Simulation summary

Q: What does DFT-HSE06 give for interstitial Ru in α-Al2O3 (R-3c) (charge +3, spin 1/2, about C1 symmetry, nucleus: Al with 6 O at 1.80 to 2.12 Å, 3.49 Å from the atom with the most spin) (remark: the isotropic part lacks core polarization)?
A: The smallest-magnitude principal value of the ²⁷Al hyperfine tensor is 6.11 MHz, the aluminum-27 A-tensor principal value ranked second by magnitude is 6.27 MHz and the largest-magnitude principal component of A(²⁷Al) is 9.21 MHz.

Q: What does DFT-HSE06 give for Hf on Al's site next to a vacancy of Al in wurtzite AlN (P63mc) (charge -1, spin 1/2, about C1 symmetry, nucleus: Al with 4 N at 1.87 to 1.89 Å, 1.89 Å from the atom with the most spin) (remark: the isotropic part lacks core polarization)?
A: The smallest-magnitude principal value of the ²⁷Al hyperfine tensor is -23.3 MHz, the aluminum-27 A-tensor principal value ranked second by magnitude is -26.8 MHz and the largest-magnitude principal component of A(²⁷Al) is -27.3 MHz.